crystal & space group & system & theory & remark & result \\
\hline
Ag4Co & Ibam & +0.75% uniaxial strain along [100] & EAM (force field) & - & energy relative to the unstrained structure 0.159 meV per atom; uniaxial tensile stress (negative in compression) 0.407 GPa \\
MgZn2O3 & P-3m1 & +1.6% biaxial strain in the (0001) plane, other dimensions held & MACE-MPA-0 (machine-learned potential) & - & energy relative to the unstrained structure 6.274 meV per atom; mean in-plane normal stress in the tension-positive convention 6.019 GPa \\
Cu3Au-type PdCu3 & - & +2% uniaxial strain along [001] & PET-OMAD-S (machine-learned potential) & - & energy relative to the unstrained structure 1.344 meV per atom; uniaxial tensile stress (negative in compression) 1.829 GPa \\
Sb2InSn & P4/mmm & -3% biaxial strain in the (001) plane, other dimensions held & r²SCAN+D3(BJ) & doubtful & energy relative to the unstrained structure 28.43 meV per atom \\
Hg4Zn3Se2Te5 & R3m & +4.5% shear strain between [1-100] and [0001] & PET-OMat-S (machine-learned potential) & - & energy relative to the unstrained structure 2.969 meV per atom; stress in shear 0.664 GPa \\
KAgHgS2 & C2/m & +3% biaxial strain in the (010) plane, other dimensions held & SevenNet-l3i5 (machine-learned potential) & - & energy relative to the unstrained structure 6.186 meV per atom; mean in-plane normal stress in the tension-positive convention 1.024 GPa \\
Ni3AuSn2Sb & Cm & +2% biaxial strain in the (001) plane & MACE-MPA-0 (machine-learned potential) & - & energy relative to the unstrained structure 5.316 meV per atom; mean in-plane normal stress in the tension-positive convention 2.370 GPa \\
LiAgC2 & P-6m2 & -3% biaxial strain in the (0001) plane & MACE-MPA-0 (machine-learned potential) & - & energy relative to the unstrained structure 11.33 meV per atom; mean in-plane normal stress in the tension-positive convention -3.338 GPa \\
Cd3Hg2SSe4 & R3m & +2% uniaxial strain along [0001] & PBEsol & - & energy relative to the unstrained structure 1.951 meV per atom; uniaxial tensile stress (negative in compression) 1.195 GPa \\
HfTiNi2Si2 & R3m & -1.5% biaxial strain in the (0001) plane, other dimensions held & r2SCAN & doubtful: two programs disagree under PBEsol & energy relative to the unstrained structure 9.262 meV per atom \\
In2Si2O7 & P21/m & +0.75% uniaxial strain along [100] & PBEsol & - & energy relative to the unstrained structure 0.234 meV per atom; uniaxial tensile stress (negative in compression) 1.004 GPa \\
AuRhSe2 & P63/mmc & +6.75% shear strain between [0001] and [11-20] & PBEsol & - & energy relative to the unstrained structure 3.734 meV per atom; stress in shear 0.835 GPa \\
3R-CuAlO2 & - & -1% uniaxial strain along [0001] & PBEsol & - & energy relative to the unstrained structure 1.807 meV per atom; uniaxial tensile stress (negative in compression) -5.378 GPa \\
AgSb2F12 & P-1 & +1.6% biaxial strain in the (001) plane, other dimensions held & rVV10 & - & energy relative to the unstrained structure 0.880 meV per atom; mean in-plane normal stress in the tension-positive convention 0.630 GPa \\
Sc3Rh2Pt & P4/mmm & -3% biaxial strain in the (001) plane, other dimensions held & PET-OMAD-S (machine-learned potential) & - & energy relative to the unstrained structure 28.95 meV per atom; mean in-plane normal stress in the tension-positive convention -10.01 GPa \\
Zn2Hg2SSe3 & P3m1 & +2.4% biaxial strain in the (0001) plane, other dimensions held & r2SCAN & - & energy relative to the unstrained structure 10.76 meV per atom; mean in-plane normal stress in the tension-positive convention 2.781 GPa \\